First-principles data

Compound & Space group & Functional & Result \\
\hline
Ni$_{5}$ZnTe & P4/mmm & DFT-r2SCAN & PDOS(E$_{F}$) of nickel 3d orbitals per eV per atom of Ni 0.45; PDOS(E$_{F}$) of zinc 3d orbitals per eV per atom of Zn 0.006; PDOS(E$_{F}$) of tellurium 5s orbitals per eV per atom of Te 0.012; PDOS(E$_{F}$) of tellurium 5p orbitals per eV per atom of Te 0.18 \\
LaMoON$_{2}$ & P2$_{1}$/c & DFT-r2SCAN & PDOS(E$_{F}$) of lanthanum 5d orbitals per eV per atom of La 0.042; PDOS(E$_{F}$) of lanthanum 4f orbitals per eV per atom of La 0.025; PDOS(E$_{F}$) of molybdenum 4d orbitals per eV per atom of Mo 0.42; PDOS(E$_{F}$) of oxygen 2p orbitals per eV per atom of O 0.025; PDOS(E$_{F}$) of nitrogen 2p orbitals per eV per atom of N 0.082 \\
MoCrGaC & P6$_{3}$mc & DFT-r2SCAN & PDOS(E$_{F}$) of molybdenum 4d orbitals per eV per atom of Mo 0.72; PDOS(E$_{F}$) of chromium 3d orbitals per eV per atom of Cr 0.59; PDOS(E$_{F}$) of gallium 4s orbitals per eV per atom of Ga 0.002; PDOS(E$_{F}$) of gallium 4p orbitals per eV per atom of Ga 0.078; PDOS(E$_{F}$) of carbon 2p orbitals per eV per atom of C 0.036 \\
BaCdBi$_{2}$ & I4/mmm & r2SCAN+rVV10 & PDOS(E$_{F}$) of barium 5d orbitals per eV per atom of Ba 0.21; PDOS(E$_{F}$) of cadmium 4d orbitals per eV per atom of Cd 0.002; PDOS(E$_{F}$) of bismuth 6s orbitals per eV per atom of Bi 0.004; PDOS(E$_{F}$) of bismuth 6p orbitals per eV per atom of Bi 0.19 \\